- TaNbPt4Al10 [Cmmm]: hybrid DFT (HSE06) (remark: doubtful: the cells may differ in a second way, such as a distortion that only some of them made, so their differences needn't come from the stated change) mixing energy relative to NbPt2Al5 and TaPt2Al5 in the I4/mmm structure 7.708 meV atom⁻¹